{"compound": "V4Co3Ru", "space_group": "Im-3m", "method": "HSEsol", "net spin moment [μ_B/atom]": 0.87}
{"compound": "Co7Ni", "space_group": "Fm-3m", "method": "PBEsol", "net spin moment [μ_B/atom]": 1.49}
{"compound": "UHg2", "space_group": "P6/mmm", "system": "(10-10) surface, 13.2 Å film", "method": "LDA", "net spin moment [μ_B/atom]": 1.06}
{"compound": "CoPtCu12", "space_group": "R-3", "method": "HSE12s", "remark": "not the ground state", "net spin moment [μ_B/atom]": 0.14}
{"compound": "MnCo4Al5", "space_group": "P4/mmm", "method": "HISS", "net spin moment [μ_B/atom]": 0.42}
{"compound": "Fe2Al(0001) surface", "space_group": "P-3m1", "system": "5.1 Å thick film", "method": "HSE06", "net spin moment [μ_B/atom]": 1.78}
{"compound": "Fe3As(0001) surface", "space_group": "P63/mmc", "system": "6.3 Å thick film", "method": "r2SCAN+rVV10", "net spin moment [μ_B/atom]": 2.20}
{"compound": "Mg2CuAs2O8", "space_group": "P-1", "system": "(001) surface, 12.4 Å film", "method": "HISS", "net spin moment [μ_B/atom]": 0.08}
{"compound": "Ni8Al(001) surface", "space_group": "I4/mmm", "system": "3.5 Å thick film", "method": "HISS", "remark": "doubtful: the cells may be in different spin or electronic states, so their differences needn't come from the stated change", "net spin moment [μ_B/atom]": 0.79}
{"compound": "Co2Pt", "system": "slab model of the (110) surface, around 7 Å thick, {100} surface in the parent cubic setting", "method": "LDA", "net spin moment [μ_B/atom]": 1.31}
{"compound": "WFe2Ni(100) surface", "space_group": "I-4m2", "system": "7.2 Å thick film", "method": "HSE06", "net spin moment [μ_B/atom]": 1.18}
{"compound": "Sc2Fe2CSn2(010) surface", "space_group": "C2/m", "system": "8.4 Å thick film", "method": "HSE06", "net spin moment [μ_B/atom]": 0.71}